Simulation summary

Compound	Symmetry	Functional	Resistivity–mean free path product along the worst axis [×10⁻¹⁶ Ω m²]	Charge-current spin polarization P_j [%]
FeRh12Pt3	P4/mmm	r2SCAN meta-GGA	7.96	4